DFT results

formula; symmetry; case; method; electron affinity (EA) [eV]
CuPt-ordered GaAlAs2; R3m; (11-20) surface, 14.0 Å film; GGA-PBEsol; 4.4
HfSiO₄; F-43m, no. 216; (110)-oriented surface, thickness t = 8.7 Å; GGA-PBEsol; 5.0